Computed values

* KAl2VO6 [C2/c]: r²SCAN shifted to the HSE06 gap refractive index at long wavelengths 1.77, electronic permittivity 3.15, refractive index at 589 nm 1.81, birefringence at long wavelengths 0.024, birefringence at 589 nm 0.026, Abbe number 29
* BaPdZn3 [Cmcm]: DFT (r2SCAN) bulk modulus 52 GPa